DFT results

An O atom (bonded to 3 Ga at 1.86 to 1.90 Å) (the highest in coupling of 3 such) in amorphous Ga-Zn oxide (Ga:Zn = 5:1) (defect-free, quenched sample 2) was studied in LAK on r²SCAN geometries (remark: such values missed their lab check; a learned potential made the glass), where its quadrupole coupling C_Q of ¹⁷O equals 5.12 MHz.
Within transition-state theory on optB88-vdW//r²SCAN+rVV10 (no better than guessing on published processes), the initial uptake of bis(cyclopentadienyl)cobalt with no inhibitor on pristine Co(0001) compared to a-SiO2 with a surface OH density of 4.1 per nm² (gas-phase precursor at a pressure of 10 Pa) (remark: r2SCAN+rVV10 missed its lab check on sticking probabilities; first steps on ideal surfaces, not a film's selectivity; one patch of a glass that a learned potential made; the slab has a lower form; this approach missed its lab check on selectivity; uptake on Co(0001) may be too high) is found to have a log10 of the uptake rate on Co(0001) over that on SiO2 (150 °C) of 7.1, a log10 of the uptake rate on Co(0001) over that on SiO2 (250 °C) of 5.6 and a log10 of the uptake rate on Co(0001) over that on SiO2 (350 °C) of 4.6.
the metathesis reaction Ir(CH2CHCH2)(CO)3 + AlH3 → IrH(CO)3 + AlH2(CH2CHCH2) in the gas phase was studied in r²SCAN-D4//ωB97X-D3(BJ) (remark: not checked against measurements), where its activation enthalpy at 298 K (from separated reactants, singlet path) equals -1.9 kJ/mol.
An oxygen vacancy defect adjacent to tin on the hafnium site in m-hafnium oxide (on O bonded to 3 Hf at 2.08 Å on average, magnetization 0 μB per cell at charge 0 and 1 μB per cell at charge -1) was studied in HISS + one-dimensional multiphonon theory with HSE06 coupling (remark: near or past the s-wave limit, so it only shows fast capture; such values missed their lab check badly, and real capture can be far faster), where its direct multiphonon capture cross-section at 300 K (electron capture at charge 0) equals 4.7e-14 cm².
Within PBEsol, Hf0.5Zr0.5O2 in the polar orthorhombic Pca2_1 phase (Hf16Zr16O64 SQS (one configuration), (001) film, in-plane strain -2% biaxial, single domain, long axis labelled 1, polarization axis labelled 3 with its sense taken from the fluorite parent) (remark: not checked against measurements) is found to have an elastic constant C11 of 449 GPa, an elastic constant C22 of 396 GPa, an elastic constant C33 of 409 GPa, an elastic constant C23 of 149 GPa, an elastic constant C13 of 143 GPa and an elastic constant C12 of 199 GPa.
an O vacancy with added 2 H near the interface of amorphous HfO2 on amorphous InGaZn4O7 (0.9 Å into the amorphous InGaZn4O7 from interface 2) was studied in HSE06 (remark: one site in one model; not checked against measurements), where its binding energy (positive if bound) relative to 2 free H atoms (charge 0 before and after) equals 4.16 eV.
One Kr atom in hydrogenated a-SiCN containing 21 atom % H (Si46N32C26H28 supercell) (at the limiting constriction of one cell, ringed by 11 Si, 5 C and 6 N atoms, centre 1.73 Å from the nearest atom of the unperturbed matrix, nearest contact Kr–H at 2.34 Å) was studied in r²SCAN on r²SCAN+rVV10 geometries (remark: not checked against measurements; the glass is a bond-switching model; counted from a lower form of the glass), where its barrier to diffusion (highest point of the easiest path through the glass, relative to the lowest site) equals 1.40 eV.
An O atom (bonded to 2 In and 1 Ga; 3.28 Å from the defect) at an O vacancy (charge +2; the missing O was bonded to 2 In and 1 Zn; nearest metals Zn at 2.4 Å, Zn at 2.8 Å, In at 2.9 Å, Ga at 3.9 Å and Zn at 4.0 Å) in amorphous InGaZnO4 of low density (4.75 g/cm³) was studied in LAK on r²SCAN geometries (remark: such values missed their lab check; a learned potential made the glass; includes a lasting rearrangement of the glass), where its quadrupole coupling C_Q of ¹⁷O equals 5.24 MHz.
A C atom (in C2H6N; bonded to 3 H and N; one of 2 alike) of the adsorbed product of the step SiMe3(NMe2) → SiMe3* + NMe2* on bare AlN(10-10) (coverage 1.08 per nm²) was studied in r²SCAN ΔSCF on r²SCAN+rVV10 geometries (remark: not checked against measurements; the product may have lower forms), where its core-level C 1s binding-energy shift (relative to C bonded to 3 H and N in gaseous SiMe3(NMe2)) equals -1.18 eV, its initial-state part of the C 1s shift (relative to C bonded to 3 H and N in gaseous SiMe3(NMe2)) equals 0.19 eV and its final-state (screening) part of the C 1s shift (relative to C bonded to 3 H and N in gaseous SiMe3(NMe2)) equals -1.37 eV.
The reaction MoO2Cl2 → MoOCl2* + O* at a full inhibitor layer of aniline (bound by aniline → C6H6N* + ½ H2; 2.6 per nm²) on bare Mo(110) (1.54 nm² cell) was studied in rev-vdW-DF2//r²SCAN+rVV10 (remark: not checked against measurements; the adsorbed precursor is ionized, so this holds only at about one per cell; the inhibitors move aside, over an unknown barrier), where its activation barrier (from the adsorbed state) equals 0.50 eV.
The reaction Si-N + H2O → Si-OH + H-N of one molecule with one Si-N bond in hydrogenated a-SiCN containing 39 atom % H (Si36N22C28H54 supercell) (one 1.75 Å Si-N bond singled out for a low TS, attacked Si center bearing 1 H and 3 N, outgoing N attached to 3 Si with its other bonds 113° and 122° from the one that breaks) was studied in PBE0-D3(BJ) on r²SCAN+rVV10 geometries (remark: not checked against measurements; the glass is a bond-switching model), where its energy of the molecule beside the bond before it reacts (relative to the free gas and the empty glass) equals -0.34 eV.
The reaction [C2H3O2]* + Ru(dmpd)2 → dmpd* + [C2H3O2]Ru(dmpd) (Ru(dmpd)2 = bis(2,4-dimethylpentadienyl)ruthenium) at a full inhibitor layer of acetic acid (bound by AcOH + NH2* → C2H3O2* + NH3; 4.3 per nm²), less one molecule per cell, on amorphous Si3N4 film surface with NH2 and NH site densities of 4.3 and 4.3 nm⁻², respectively (supercell area of 1.16 nm²) was studied in HSE06-D3(BJ)//r²SCAN+rVV10 (remark: not checked against measurements; from a constrained structure, not a true saddle; its edge-sharing tetrahedra may be unusually reactive; one patch of a glass that a learned potential made; the slab has a lower form), where its transition-state energy (relative to the separated reactants) equals 3.86 eV and its activation barrier (from the adsorbed state) equals 4.73 eV.